First-principles data

| Formula | Symmetry | System | Method | Remark | Isotropic hyperfine coupling constant of ¹⁷⁷Hf [MHz] | ¹⁷⁷Hf dipolar HFC A_dip (A∥ = A_iso + 2A_dip) [MHz] |
|---|---|---|---|---|---|---|
| HfO₂ | Pca2₁, No. 29 | Lu_Hf center, charge 0, spin 1/2, about C1 symmetry, nucleus: Hf with 7 O at 2.09 to 2.22 Å, 2.12 Å from the atom with the most spin | DD-PBE0 on HSE06 geometries | a lower, rearranged state exists; the defect's images may have set the spin's place; the electron may be partly the host's own; the isotropic part lacks core polarization | -14.6 | -0.45 |